{"compound": "trigonal Co2CuIn", "space_group": "P3m1", "system": "fixed Co2CuAl cell", "method": "PW91", "density of states within about 0.2 eV of the Fermi level [states/eV per atom]": 0.765, "largest spin moment on one atom [μB]": 1.675}
{"compound": "tetragonal K2HgSnCl6", "space_group": "P4/mmm", "system": "fixed K2PbSnCl6 cell", "method": "PBE+SOC", "density of states within about 0.2 eV of the Fermi level [states/eV per atom]": 0.049}
{"compound": "tetragonal WReO6", "space_group": "P4/mmm", "method": "LAK", "density of states within about 0.2 eV of the Fermi level [states/eV per atom]": 0.172}
{"compound": "orthorhombic W2IrPt", "space_group": "Pmm2", "system": "-2.25% equibiaxial strain in (100)", "method": "r2SCAN", "density of states within about 0.2 eV of the Fermi level [states/eV per atom]": 0.479, "mean Fermi velocity [10⁵ m/s]": 5.230, "energy relative to the unstrained cell [meV/atom]": 34.42, "mean in-plane stress, positive in tension [GPa]": -16.77}
{"compound": "tetragonal Pb2BiNbO6", "space_group": "P4/mmm", "system": "4 GPa", "method": "revTPSS", "density of states within about 0.2 eV of the Fermi level [states/eV per atom]": 0.212}
{"compound": "Re2Cr", "space_group": "P-3m1", "system": "+2.4% biaxial strain in the (10-10) plane", "method": "LDA", "density of states within about 0.2 eV of the Fermi level [states/eV per atom]": 1.069, "energy relative to the unstrained cell [meV/atom]": 25.75, "mean in-plane stress, positive in tension [GPa]": 11.83}
{"compound": "omega-titanium", "system": "-1.6% equibiaxial strain in (11-20)", "method": "LDA", "density of states within about 0.2 eV of the Fermi level [states/eV per atom]": 0.964, "energy relative to the unstrained cell [meV/atom]": 5.849, "mean in-plane stress, positive in tension [GPa]": -3.766}
{"compound": "1T-titanium(IV) selenide", "system": "-0.75% equibiaxial strain in (0001)", "method": "r2SCAN", "density of states within about 0.2 eV of the Fermi level [states/eV per atom]": 0.251, "mean Fermi velocity [10⁵ m/s]": 4.123}
{"compound": "tetragonal NaAgSc2Te4", "space_group": "P4/mmm", "method": "PBEsol", "density of states within about 0.2 eV of the Fermi level [states/eV per atom]": 0.265}
{"compound": "tetragonal K2PdBr4 (potassium tetrabromopalladate)", "space_group": "I4/mmm", "method": "PBEsol", "remark": "doubtful", "density of states within about 0.2 eV of the Fermi level [states/eV per atom]": 0.190}
{"compound": "Ta2HfNbV2C4", "space_group": "Pm", "method": "revTPSS", "density of states within about 0.2 eV of the Fermi level [states/eV per atom]": 0.269}
{"compound": "vacancy-ordered double perovskite Cs2WCl6", "space_group": "Fm-3m", "method": "LAK", "density of states within about 0.2 eV of the Fermi level [states/eV per atom]": 1.349}
{"compound": "fcc indium metal", "method": "PBEsol+D3(BJ)", "remark": "doubtful: the k-mesh, or the interpolation on it, may be too coarse", "density of states within about 0.2 eV of the Fermi level [states/eV per atom]": 0.417, "mean Fermi velocity [10⁵ m/s]": 15.46}
{"compound": "B2 NiAl", "space_group": "Pm-3m", "method": "rSCAN", "density of states within about 0.2 eV of the Fermi level [states/eV per atom]": 0.379, "mean Fermi velocity [10⁵ m/s]": 8.013}
{"compound": "cubic CuPdNiZn", "space_group": "F-43m", "method": "PBE", "remark": "doubtful", "density of states within about 0.2 eV of the Fermi level [states/eV per atom]": 0.242}
{"compound": "HfFeB", "space_group": "P-62m", "method": "r2SCAN", "density of states within about 0.2 eV of the Fermi level [states/eV per atom]": 0.322}
{"compound": "hexagonal NiCu", "space_group": "P-6m2", "method": "PBEsol", "remark": "doubtful", "density of states within about 0.2 eV of the Fermi level [states/eV per atom]": 0.842}
{"compound": "hexagonal AgC6", "space_group": "P6/mmm", "method": "LDA", "density of states within about 0.2 eV of the Fermi level [states/eV per atom]": 0.131}
{"compound": "rhombohedral PbSiGe2", "space_group": "R3m", "method": "r2SCAN", "density of states within about 0.2 eV of the Fermi level [states/eV per atom]": 0.106}
{"compound": "TiZrC2", "space_group": "P4/mmm", "system": "on the lattice of TiTaC2", "method": "SCAN", "density of states within about 0.2 eV of the Fermi level [states/eV per atom]": 0.132}
{"compound": "trigonal WMoN2", "space_group": "P-3m1", "system": "shear strain of +0.75% between the [1-100] and [0001] directions", "method": "PBE", "density of states within about 0.2 eV of the Fermi level [states/eV per atom]": 0.432, "mean Fermi velocity [10⁵ m/s]": 7.427}
{"compound": "hexagonal Os (osmium)", "space_group": "P63/mmc", "system": "5 GPa", "method": "r2SCAN", "density of states within about 0.2 eV of the Fermi level [states/eV per atom]": 0.556, "mean Fermi velocity [10⁵ m/s]": 8.380}
{"compound": "hcp metallic rhodium", "space_group": "P63/mmc", "system": "uniaxial [0001] strain of -1%", "method": "PBE", "density of states within about 0.2 eV of the Fermi level [states/eV per atom]": 1.737, "uniaxial stress, positive in tension [GPa]": -3.172}
{"compound": "rhombohedral Nb4AlCN4", "space_group": "R3m", "system": "7.5 GPa", "method": "rev-vdW-DF2", "density of states within about 0.2 eV of the Fermi level [states/eV per atom]": 0.267}
{"compound": "trigonal NbSbI", "space_group": "P3m1", "system": "fixed NbAsI cell", "method": "LDA", "density of states within about 0.2 eV of the Fermi level [states/eV per atom]": 0.762, "mean Fermi velocity [10⁵ m/s]": 3.946}
{"compound": "hexagonal NbMoN2", "space_group": "P-6m2", "system": "2.5 GPa", "method": "PBEsol", "density of states within about 0.2 eV of the Fermi level [states/eV per atom]": 0.385}
{"compound": "orthorhombic Ni2GeSi", "space_group": "Pmn21", "system": "-1% equibiaxial strain in (001)", "method": "PBEsol", "density of states within about 0.2 eV of the Fermi level [states/eV per atom]": 0.299, "mean in-plane stress, positive in tension [GPa]": -2.718}
{"compound": "tetragonal Pd3Ni3Mn2N2", "space_group": "P4mm", "system": "uniaxial [001] strain of +1.6%", "method": "PBE", "density of states within about 0.2 eV of the Fermi level [states/eV per atom]": 0.604, "spin polarisation near the Fermi level [%]": -37.20, "largest spin moment on one atom [μB]": 4.173, "energy relative to the unstrained cell [meV/atom]": 0.394, "uniaxial stress, positive in tension [GPa]": -2.433}
{"compound": "cubic AgCu2Al", "space_group": "F-43m", "method": "PBEsol", "density of states within about 0.2 eV of the Fermi level [states/eV per atom]": 0.264, "mean Fermi velocity [10⁵ m/s]": 12.41, "elastic constant C11 [GPa]": 137.6, "elastic constant C12 [GPa]": 137.9, "elastic constant C44 [GPa]": 81.32}
{"compound": "hexagonal TiPdGe", "space_group": "P-62m", "system": "uniaxial [11-20] strain of -2%", "method": "PBEsol", "density of states within about 0.2 eV of the Fermi level [states/eV per atom]": 0.513, "energy relative to the unstrained cell [meV/atom]": 3.513, "uniaxial stress, positive in tension [GPa]": -3.484}
{"compound": "VGeSi", "space_group": "F222", "method": "r2SCAN", "density of states within about 0.2 eV of the Fermi level [states/eV per atom]": 0.555}
{"compound": "CuZnO2", "space_group": "P21/m", "method": "LDA", "density of states within about 0.2 eV of the Fermi level [states/eV per atom]": 0.229}